Simulation summary

| formula | system | method | remark | result |
|---|---|---|---|---|
| reaction Ru(PhEt)* → Ru* + PhEt* on Ru(10-15) | PhEt: ethylbenzene | RPBE//rev-vdW-DF2 | the barrier may be too low, as DFT didn't follow the whole path | forward barrier Ea,fwd, referenced to the adsorbed reactant 1.06 eV |
| a-Si3N4 with 4.3 F/nm² and 4.3 NH/nm² | reaction RuO4 → RuO3* + O* (with further changes of bonds, opening one of the surface's Si-N bonds), 1.16 nm² cell | rev-vdW-DF2//r2SCAN+rVV10 | not checked against measurements; its edge-sharing tetrahedra may be unusually reactive; one patch of a glass that a learned potential made; the slab has a lower form | reaction energy from the separated reactants to the adsorbed products -1.04 eV |
| gaseous InH(CH3)2 | - | ωB97X-D3(BJ) | - | μ 0.66 D |
| H-passivated Si(001)-2×1 | band of the scissor of GeH2 bonded to two Si (one mode per cell) at the reacting site before the step H* + H* → H2(g) (with both atoms from the first of two neighbouring top atoms that aren't dimerised (SiH-H and GeH-H); each site atom also has an outer H), 2.4 nm² cell | r2SCAN+rVV10 | - | ν̃_harm 844 1/cm; vibrational wavenumber in the harmonic approximation with hydrogen exchanged for deuterium 601 1/cm |